DFT results

r2SCAN meta-GGA gives orthorhombic Fe6MoW (#38) (1 + 1 superlattice) (remark: doubtful) a mean distance from W to its 14 nearest neighbours of 2.716 Å.